Formula  Space group  experimental value  Functional  Result
MgCu2-type cerium dialuminide  -  -  RPBE  C33 144 GPa; C44 43.1 GPa; C66 43.1 GPa
rhombohedral titanium trifluoride  R-3c, no. 167  a = 5.426, c = 13.634 Å (VF3 type)  r2SCAN-L  unit cell dimension a 5.315 Å; length of lattice vector c 13.831 Å